Crystal, Space group, System, Method, Result
CuCdAlS₃, No. 8, (001) plane strained biaxially by -2%, HSE06, calculated lowest direct bandgap 1.976 eV; strain energy 5.117 meV atom⁻¹; ⟨σ∥⟩ (tension positive) -1.995 GPa
ordered Sn₀.₅Ge₀.₅S₀.₅Te₀.₂₅Se₀.₂₅, No. 6, -, r2SCAN+rVV10, cell volume per atom 25.5 Å^3/atom